{"compound": "Al3GaPAs2Sb", "space_group": "P1", "method": "mTASK", "hole effective mass (harmonic mean over directions) [m_0]": 0.277}
{"compound": "FeNi2GeO6", "space_group": "R3", "system": "Si substituting for Ge, 1 in 4", "method": "r²SCAN", "remark": "doubtful: the cells may differ in a second way, such as a distortion that only some of them made, so their differences needn't come from the stated change", "DOS within ~0.4 eV of E_F [states/eV per atom]": 0.224}
{"compound": "Y2NiGe3", "space_group": "P6/mmm", "method": "MACE-MPA-0 (machine-learned potential)", "V/N [Å^3/atom]": 20}
{"compound": "La4RuCu2Au intermetallic", "space_group": "Pmm2", "method": "r2SCAN+SOC", "V/N [Å^3/atom]": 25}